MS2 predicts that tetragonal In2SbS (P4/mmm) (remark: doubtful) has a mean magnitude of the group velocity on the Fermi surface of 9.333 10⁵ m/s.

LDA gives tetragonal Li2Bi2O2SSe (P4mm) a conduction-band effective mass of 0.27 m₀.

mBEEF gives trigonal Ni8LiCu3 (P-3m1) (remark: doubtful: it includes the strain energy of another functional's geometry) an enthalpy of mixing ΔH_mix from the P-3m1 end members Ni2Cu and Ni2Li of -38.56 meV per atom.

HSE06 gives orthorhombic LiFeF4 (Cmmm) a lattice parameter a of 6.395 Å, a b-axis length of 6.795 Å, a cell length c of 3.060 Å, a mass per unit volume of 3.465 g/cm^3, an average distance from each atom to its closest neighbor of 1.936 Å and a d_min(Fe–first shell) of 1.875 Å.

PBEsol predicts that orthorhombic BaTcN3 (Cmcm) has an incompressibility of 90 GPa.

LDA gives tetragonal Zr2HfGeO8 (I-4) an E_form of -3.43 eV atom⁻¹.

Experimentally, CO2 (cubic, Pa-3) has a density of 1.56 g/cm³ (194 K). r2SCAN predicts that monoclinic carbon dioxide (C2) has a lattice parameter a of 6.034 Å, a b-axis length of 9.967 Å, a cell length c of 3.991 Å, a mass per unit volume of 2.671 g/cm^3, an average distance from each atom to its closest neighbor of 1.382 Å and a β angle of the conventional unit cell of 114.3 °.

PBEsol gives AlCu (Cm) an average DOS within approximately ±0.2 eV of the Fermi level of 0.216 states/eV per atom, an intraband plasma frequency ω_p (isotropic average) of 5.472 eV and a direction-averaged ρλ of 14.91 10⁻¹⁶ Ω m².